With HSE06, we obtain for Pb3Sn3S4Se2 (P3m1) (+2% uniaxial strain along [0001], other dimensions held) a computed smallest direct gap of 0.604 eV.
With r2SCAN, we obtain for NaMgIrH6 (F-43m) (remark: without LO-TO splitting) an ω$_{max}$(Γ) of 2161 1/cm.
With PBEsol, we obtain for InMoTaC (P$\bar{3}$m1) a K$_{0}$ of 185 GPa.
With PET-MAD-S 1.6 (machine-learned potential), we obtain for AlInPSb (Pmm2) a volume per atom of 27 Å³/atom.
Calculations on Na3As-type lithium phosphide with PET-OMAD-S (machine-learned potential) yield an elastic stiffness coefficient c$_{44}$ of 23.70 GPa, a VRH Poisson's ratio of 0.166, a longitudinal acoustic velocity (polycrystalline average) of 7.542 km/s, a transverse sound velocity v$_{t}$ of the polycrystalline aggregate of 4.772 km/s and a θ$_{D}$ from the mean sound velocity of 643.5 K.
Calculations on selenium monosulfide (P1) (+3% (010) biaxial strain, out-of-plane dimension fixed) with r2SCAN+D3(BJ) (remark: doubtful: it relaxed to a cell whose proportions differ from the given one's by over 8%) yield a lowest zone-center optical phonon frequency (negative if imaginary) of 61.33 1/cm.
With RS-DDH+SOC, we obtain for Mg5SSeTe3 (R3m) (+1.6% axial strain along [0001] at fixed cross-section) a computed smallest direct gap of 2.607 eV.
Calculations on Ge$_{7}$Si$_{3}$ (R3m) with PBEsol yield a heat of formation of 0.0 eV/atom.
Calculations on CaCdOS (P63mc) with SG4 yield an average electron effective mass of 0.25 m_0.
With HSE06, we obtain for Al$_{4}$GaSb$_{3}$As$_{2}$ (R3m) a computed band-gap energy of 0.6 eV.
Calculations on Ag5InO4 (P2/m) with SevenNet-l3i5 (machine-learned potential) (remark: doubtful: it relaxed to a cell whose proportions differ from the given one's by over 8%) yield a lowest zone-center optical phonon frequency (negative if imaginary) of 27.28 1/cm.
With PBEsol+D3(BJ), we obtain for CdNa$_{2}$Cl$_{4}$ (Cmmm) a volume per atom of 23 Å³/atom.
Calculations on FeC$_{2}$N$_{2}$SeS (Cm) with r2SCAN+rVV10 (remark: not the ground state) yield a mean distance d$_{avg}$ of the 2 nearest atoms from the Fe site of 1.995 angstrom.
With PBEsol, we obtain for GaW$_{2}$Si$_{3}$ (P4mm) a K$_{0}$ of 215 GPa.
With SevenNet-0 (machine-learned potential), we obtain for In$_{2}$Cu$_{2}$SO$_{3}$ (Cm) a volume per atom of 15 Å³/atom.
With PET-MAD-S 1.6 (machine-learned potential), we obtain for GaIn2P3 (Imm2) a θ$_{D}$ from the mean sound velocity of 326.4 K.